Simulation summary

Pb3CdTe4 [C2/m]; MACE-MPA-0 (machine-learned potential); formation enthalpy -0.40 eV/atom
ordered CdTe0.5Se0.5 [P6_3mc]; PBEsol; formation enthalpy -0.45 eV/atom
In2GaSb3 [I-4m2]; MACE-MPA-0 (machine-learned potential); formation enthalpy -0.13 eV/atom
AgAlTe2 [P3m1]; PET-MAD-S 1.6 (machine-learned potential); formation enthalpy -0.33 eV/atom